Calculated properties

With r2SCAN+rVV10+SOC, we obtain for orthorhombic intermetallic Ca2In3(1 0 0) [Fdd2] (thickness t = 8.1 Å) a WF of 3.46 eV.

With r2SCAN+rVV10, we obtain for monoclinic intermetallic TiV6Mn2(1 0 0) [C2/m] (thickness t = 13.2 Å) a density of states N(E) averaged over approximately EF ± 0.2 eV of 1.086 states/eV per atom.

Calculations on tetragonal hafnium silver germanide HfAgGe2(1 0 0) [P4/nmm] (thickness t = 9.6 Å) with HSE (remark: doubtful: it includes the strain energy of another functional's geometry) yield a surface formation energy of 1.61 J m-2.

With MACE-MPA-0 (machine-learned potential), we obtain for a neutral Li interstitial in CuCd6InO8 [P-42m] (32-atom cell, from the pure elements) (remark: doubtful) a formation energy of -1.67 eV.

Calculations on substitutional Cu on the Al site in NiAs-type aluminum arsenide (doped with 5.56% copper) with HSE yield a density of states N(E) averaged over approximately EF ± 0.4 eV of 0.201 states/eV per atom.

Calculations on monoclinic Sr2Bi2O2Te3(0 1 0) [C2/m] (thickness t = 4.2 Å) with MACE-MPA-0 (machine-learned potential) yield a surface formation energy of 0.35 J m-2.

With DFT-LDA, we obtain for Al2Se2Te [Immm] a density of states N(E) averaged over approximately EF ± 0.4 eV of 0.374 states/eV per atom.

Calculations on rhombohedral intermetallic HfTi6Sn4(10-11) [R-3m] (thickness t = 4.8 Å) with PET-OMat-S (machine-learned potential) yield a surface formation energy of 1.36 J m-2.